First-principles data

According to r²SCAN+rVV10, ZrO₂ in the tetragonal P42/nmc phase with 6.25% cerium substitution on the cation sublattice (clamped to the polar phase's (111) plane at +2% biaxial strain, in its own lowest orientation, one quasi-random Zr30Ce2O64 cell) (remark: the tetragonal cell is distorted, and is tetragonal only on average) has an effective coordination number of Ce of 7.4, a mean bond length of Ce of 2.303 Å, an effective coordination number of Zr of 6.3, a mean bond length of Zr of 2.143 Å, an effective coordination number of O of 3.2 and a mean bond length of O of 2.152 Å.
At the r²SCAN+rVV10 level, P42/nmc ZrO₂ in which cerium atoms grouped on neighbouring sites replace 12.5% of the host cations (stress-free, Zr28Ce4O64 cell) shows an effective coordination number of Ce of 7.6, a mean bond length of Ce of 2.293 Å, an effective coordination number of Zr of 6.7, a mean bond length of Zr of 2.160 Å, an effective coordination number of O of 3.4 and a mean bond length of O of 2.175 Å.
According to r²SCAN+rVV10, monoclinic (P21/c) HfO2 with Ce on 6.25% of the cation sites (stress-free, one quasi-random Hf30Ce2O64 cell) has an effective coordination number of Ce of 6.7, a mean bond length of Ce of 2.246 Å, an effective coordination number of Hf of 6.7, a mean bond length of Hf of 2.129 Å, an effective coordination number of O of 3.4 and a mean bond length of O of 2.136 Å.
At the r²SCAN+rVV10 level, polar orthorhombic (Pca21) HfO2 with Ce on 12.5% of the cation sites (stress-free, one quasi-random Hf28Ce4O64 cell) shows an effective coordination number of Ce of 6.7, a mean bond length of Ce of 2.267 Å, an effective coordination number of Hf of 6.8, a mean bond length of Hf of 2.136 Å, an effective coordination number of O of 3.4 and a mean bond length of O of 2.146 Å.
According to r²SCAN+rVV10, Ce-doped orthorhombic Pbcn Hf₀.₂₅Zr₀.₇₅O₂ with 3.12% of cation sites doped (stress-free, one quasi-random Zr24Hf7CeO64 cell) has an effective coordination number of Ce of 5.9, a mean bond length of Ce of 2.236 Å, an effective coordination number of Zr of 5.7, a mean bond length of Zr of 2.096 Å, an effective coordination number of Hf of 5.8 and a mean bond length of Hf of 2.084 Å.
At the r²SCAN+rVV10 level, polar o-HfO₂ with 12.5% of the cations replaced by Ce ((111) film at -2% biaxial strain, one quasi-random Hf28Ce4O64 cell) shows an effective coordination number of Ce of 6.8, a mean bond length of Ce of 2.256 Å, an effective coordination number of Hf of 6.8, a mean bond length of Hf of 2.122 Å, an effective coordination number of O of 3.4 and a mean bond length of O of 2.133 Å.
At the r²SCAN+rVV10 level, HfO₂ in the tetragonal P42/nmc phase with 9.38% cerium substitution on the cation sublattice (stress-free, one quasi-random Hf29Ce3O64 cell) shows an effective coordination number of Ce of 7.7, a mean bond length of Ce of 2.299 Å, an effective coordination number of Hf of 6.6, a mean bond length of Hf of 2.143 Å, an effective coordination number of O of 3.4 and a mean bond length of O of 2.157 Å.
According to r²SCAN+rVV10, Ce-doped orthorhombic Pbcn HfO₂ with 6.25% of cation sites doped (clamped to the polar phase's (111) plane at +1% biaxial strain, in its own lowest orientation, one quasi-random Hf30Ce2O64 cell) has an effective coordination number of Ce of 6.3, a mean bond length of Ce of 2.265 Å, an effective coordination number of Hf of 5.9, a mean bond length of Hf of 2.094 Å, an effective coordination number of O of 3.0 and a mean bond length of O of 2.102 Å.